Computed values

With PBEsol, we obtain for Cs$_{2}$SrZn$_{2}$S$_{4}$ in No. 12 an elastic Debye temperature of 226.1 K.